Calculated properties

Formula  Functional  Remark  Result
SiFI* → SiI* + F* on the Si-terminated Mo<sub>3</sub>Si(110) surface  harmonic transition-state theory on r2SCAN+rVV10//rev-vdW-DF2  the same calculation in rev-vdW-DF2 missed its lab check on barriers; a lower path, on which other bonds change too, may exist; the barrier may be too low, as DFT didn't follow the whole path  decadic logarithm of the forward rate coefficient in s⁻¹ at 200 °C 1.1; decadic logarithm of the forward rate coefficient in s⁻¹ at 300 °C 3.1; decadic logarithm of the forward rate coefficient in s⁻¹ at 400 °C 4.5; log10 of the reverse rate constant in s⁻¹ at 300 °C, per site at unit coverages 5.0
cyclo[C(CH)CCCHCH]* isomerization to CHCCHCHCC* over Si-terminated PtSi(011) (indexed with b < a < c)  harmonic transition-state theory on r2SCAN+rVV10//rev-vdW-DF2  the same calculation in rev-vdW-DF2 missed its lab check on barriers  decadic logarithm of the forward rate coefficient in s⁻¹ at 200 °C -14.4; decadic logarithm of the forward rate coefficient in s⁻¹ at 300 °C -9.4; decadic logarithm of the forward rate coefficient in s⁻¹ at 400 °C -5.8; log10 of the reverse rate constant in s⁻¹ at 300 °C -5.8
cyclo[CCHCHCHCHCH]_ads → cyclo[CCCHCHCHCH]_ads + H_ads at the ruthenium (0001) surface  harmonic transition-state theory on optB88-vdW//rev-vdW-DF2  the same calculation in rev-vdW-DF2 missed its lab check on barriers  decadic logarithm of the forward rate coefficient in s⁻¹ at 200 °C 4.4; decadic logarithm of the forward rate coefficient in s⁻¹ at 300 °C 6.1; decadic logarithm of the forward rate coefficient in s⁻¹ at 400 °C 7.3; log10 of the reverse rate constant in s⁻¹ at 300 °C, per site at unit coverages 7.1
decomposition of surface-bound SiH<sub>3</sub>F to surface-bound SiH<sub>3</sub> and fluorine adatom on Mo(321)  harmonic transition-state theory on RPBE//rev-vdW-DF2  it probably has a faster way to split; only an estimate, as no saddle converged  decadic logarithm of the forward rate coefficient in s⁻¹ at 200 °C 3.9; decadic logarithm of the forward rate coefficient in s⁻¹ at 300 °C 5.5; decadic logarithm of the forward rate coefficient in s⁻¹ at 400 °C 6.6; log10 of the reverse rate constant in s⁻¹ at 300 °C, per site at unit coverages -2.2; log10 of the fraction of gas-phase collisions with the surface that lead to reaction at 300 °C 0.0
reaction CH3NH* → CH2NH* + H* on Si-terminated ZrSi2(021) (axes c < a < b)  harmonic transition-state theory on RPBE//rev-vdW-DF2  -  decadic logarithm of the forward rate coefficient in s⁻¹ at 200 °C -2.4; decadic logarithm of the forward rate coefficient in s⁻¹ at 300 °C 0.2; decadic logarithm of the forward rate coefficient in s⁻¹ at 400 °C 2.1; log10 of the reverse rate constant in s⁻¹ at 300 °C, per site at unit coverages 5.4
surface reaction N(CH<sub>3</sub>)<sub>3</sub>_ads → CH<sub>3</sub>N(CH<sub>2</sub>)CH<sub>3</sub>_ads + H_ads on Al<sub>3</sub>Sc(111), Al/Sc termination  harmonic transition-state theory on r2SCAN+rVV10//rev-vdW-DF2  the same calculation in rev-vdW-DF2 missed its lab check on barriers  decadic logarithm of the forward rate coefficient in s⁻¹ at 200 °C 0.7; decadic logarithm of the forward rate coefficient in s⁻¹ at 300 °C 2.8; decadic logarithm of the forward rate coefficient in s⁻¹ at 400 °C 4.4; log10 of the reverse rate constant in s⁻¹ at 300 °C, per site at unit coverages 1.7; log10 of the fraction of gas-phase collisions with the surface that lead to reaction at 300 °C -4.7
splitting of adsorbed Al(N(CH<sub>3</sub>)<sub>2</sub>)Cl<sub>2</sub> into surface-bound Al(N(CH<sub>3</sub>)<sub>2</sub>)Cl and one chlorine adatom on the Al/Ni-terminated (110) face of NiAl  harmonic transition-state theory on rev-vdW-DF2  this method missed its lab check on barriers  decadic logarithm of the forward rate coefficient in s⁻¹ at 200 °C 9.1; decadic logarithm of the forward rate coefficient in s⁻¹ at 300 °C 9.8; decadic logarithm of the forward rate coefficient in s⁻¹ at 400 °C 10.3; log10 of the reverse rate constant in s⁻¹ at 300 °C, per site at unit coverages 11.9; log10 of the fraction of gas-phase collisions with the surface that lead to reaction at 300 °C 0.0
reaction Ti(N(CH3)2)Cl* → Ti(N(CH3)2)* + Cl* on Al-terminated Al3Ti(110)  harmonic transition-state theory on r2SCAN+rVV10//rev-vdW-DF2  the same calculation in rev-vdW-DF2 missed its lab check on barriers; may include the slab's own magnetism; the program warned about an electronic state  decadic logarithm of the forward rate coefficient in s⁻¹ at 200 °C 2.4; decadic logarithm of the forward rate coefficient in s⁻¹ at 300 °C 4.2; decadic logarithm of the forward rate coefficient in s⁻¹ at 400 °C 5.4
AlCl4* → AlCl3* + Cl* on the Al-terminated Al3Ta(110) surface  harmonic transition-state theory on rev-vdW-DF2  this method missed its lab check on barriers  decadic logarithm of the forward rate coefficient in s⁻¹ at 200 °C 11.9; decadic logarithm of the forward rate coefficient in s⁻¹ at 300 °C 12.0; decadic logarithm of the forward rate coefficient in s⁻¹ at 400 °C 12.1; log10 of the reverse rate constant in s⁻¹ at 300 °C, per site at unit coverages 10.0
the reaction CH3CH(C)NCHCNCCH2* → CH3CH(C)NCHCNCCH* + H* on Ni(111)  harmonic transition-state theory on RPBE//rev-vdW-DF2  close to its periodic image, so may depend on the cell's size  decadic logarithm of the forward rate coefficient in s⁻¹ at 200 °C 8.3; decadic logarithm of the forward rate coefficient in s⁻¹ at 300 °C 9.2; decadic logarithm of the forward rate coefficient in s⁻¹ at 400 °C 9.9; log10 of the reverse rate constant in s⁻¹ at 300 °C, per site at unit coverages 6.8
the reaction CCHCHCHCCH2CH2CO* + O* → CCHCHCHCCHCH2CO* + OH* on Rh(111)  harmonic transition-state theory on rev-vdW-DF2  this method missed its lab check on barriers  common logarithm of the rate constant of the forward reaction in s⁻¹ per site, at 200 °C and unit coverages 1.9; common logarithm of the rate constant of the forward reaction in s⁻¹ per site, at 300 °C and unit coverages 3.9; common logarithm of the rate constant of the forward reaction in s⁻¹ per site, at 400 °C and unit coverages 5.3; log10 of the reverse rate constant in s⁻¹ at 300 °C, per site at unit coverages 4.6
reaction (Cp)* → cyclo[CCHCHCHCH]* + H* on Ni-terminated δ-Ni2Si(100) (axes b < a < c)  harmonic transition-state theory on r2SCAN+rVV10//rev-vdW-DF2  the same calculation in rev-vdW-DF2 missed its lab check on barriers  decadic logarithm of the forward rate coefficient in s⁻¹ at 200 °C 4.2; decadic logarithm of the forward rate coefficient in s⁻¹ at 300 °C 5.7; decadic logarithm of the forward rate coefficient in s⁻¹ at 400 °C 6.7; log10 of the reverse rate constant in s⁻¹ at 300 °C, per site at unit coverages 9.9
the reaction SiBr3* → SiBr2* + Br* on Si/Ti-terminated C54-TiSi2(131) (axes a < b < c)  harmonic transition-state theory on RPBE//rev-vdW-DF2  a reactant or product has no intact minimum; further bonds break past the saddle  decadic logarithm of the forward rate coefficient in s⁻¹ at 200 °C 12.1; decadic logarithm of the forward rate coefficient in s⁻¹ at 300 °C 12.2; decadic logarithm of the forward rate coefficient in s⁻¹ at 400 °C 12.3
reaction cyclo[CH(SiI2)CHCHCHCH]* → cyclo[CH(SiI)CHCHCHCH]* + I* on Si-terminated TiSi(210) (axes b < c < a)  harmonic transition-state theory on r2SCAN+rVV10//rev-vdW-DF2  the same calculation in rev-vdW-DF2 missed its lab check on barriers  decadic logarithm of the forward rate coefficient in s⁻¹ at 200 °C 12.1; decadic logarithm of the forward rate coefficient in s⁻¹ at 300 °C 12.2; decadic logarithm of the forward rate coefficient in s⁻¹ at 400 °C 12.2; log10 of the reverse rate constant in s⁻¹ at 300 °C, per site at unit coverages 11.1
SiCl<sub>2</sub>N(C(CH<sub>3</sub>)(NCH<sub>3</sub>))(CH<sub>3</sub>)* → SiClN(C(CH<sub>3</sub>)(NCH<sub>3</sub>))(CH<sub>3</sub>)* + Cl* on the Ru/Si-terminated (110) surface of CsCl-type RuSi  harmonic transition-state theory on rev-vdW-DF2  this method missed its lab check on barriers  decadic logarithm of the forward rate coefficient in s⁻¹ at 200 °C 3.9; decadic logarithm of the forward rate coefficient in s⁻¹ at 300 °C 5.3; decadic logarithm of the forward rate coefficient in s⁻¹ at 400 °C 6.3; log10 of the reverse rate constant in s⁻¹ at 300 °C, per site at unit coverages 6.8
Ta(NH<sub>3</sub>)F*-to-Ta(NH<sub>2</sub>)(HF)* step on an ε-TaN(10-11) slab terminated by N atoms  harmonic transition-state theory on rev-vdW-DF2  this method missed its lab check on barriers  decadic logarithm of the forward rate coefficient in s⁻¹ at 200 °C -7.2; decadic logarithm of the forward rate coefficient in s⁻¹ at 300 °C -3.5; decadic logarithm of the forward rate coefficient in s⁻¹ at 400 °C -0.8; log10 of the reverse rate constant in s⁻¹ at 300 °C 9.3